{"formula": "Si dangling orbital (•Si≡Ge2O) in the near-interface region of HfO2/SiO2 on (001)-oriented Si0.75Ge0.25 strained to the Si lattice", "case": "0.4 Å into the Si0.75Ge0.25 from interface 4, the lower (001) face of Si0.75Ge0.25 against SiO2, total charge -1, reaction: Si-H → bare Si + H in a nearby bond", "xc": "r²SCAN", "remark": "one path at one site in one model; the bonds that change differ from those named; the same calculation in HSE06 missed its lab check", "energy of the transition state relative to the neutral passivated site alone and an electron at the conduction edge of Si0.75Ge0.25 [eV]": 2.37, "energy of the final state relative to the neutral passivated site alone and an electron at the conduction edge of Si0.75Ge0.25 [eV]": 1.74}